DFT results

Q: What does r2SCAN give for Cs<sub>2</sub>Y<sub>2</sub>Hg<sub>2</sub>Se<sub>3</sub>S<sub>3</sub> (Cm, no. 8)?
A: The conduction-band effective mass is 0.30 m0.

Q: What does LDA give for a freestanding sheet of gamma-InSe (R3m, no. 160) (1-layer slab)?
A: The ionisation energy is 6.21 eV.

Q: What does PBEsol give for Ge<sub>Si</sub> in LaCu<sub>2</sub>Si<sub>2</sub> (I4/mmm, no. 139) (sublattice concentration 1/10)?
A: The density of states N(E) averaged over approximately E<sub>F</sub> ± 0.4 eV is 0.273 states/eV per atom.

Q: What does HSE06@PBE give for neutral V<sub>Se</sub> (next to 3 Cd and 1 Zn) in CdZn<sub>3</sub>S<sub>2</sub>Se<sub>2</sub> (P3m1, no. 156) (32-atom supercell)?
A: The computed largest gap near E<sub>F</sub> is 2.352 eV and the computed highest occupied to lowest unoccupied eigenvalue gap is 2.352 eV.